DFT results

## cesium tin lead chloride (Cs4Sn3PbCl12) (space group Im-3m, no. 229)
MACE-MPA-0 (machine-learned potential) results
remark: doubtful: the cell and its end members may not have kept one structure
alloy formation enthalpy from the Pm-3m parent compounds CsPbCl3 and CsSnCl3: 1.761 meV/atom